According to r2SCAN, an In atom (bonded to 4 O and 1 H; to 5 O without the defect; 1.97 Å from the defect) at interstitial H (charge -1; as H on metal; nearest metals Zn at 1.8 Å, In at 2.0 Å, Ga at 2.8 Å, Ga at 3.1 Å and In at 3.2 Å) in amorphous InGaZnO4 (remark: such values missed their lab check, which had only other elements; a learned potential made the glass; usually not the lowest form at this charge) has a ¹¹⁵In NQCC (C_Q) of -199 MHz and a quadrupolar asymmetry parameter ηQ of 0.71.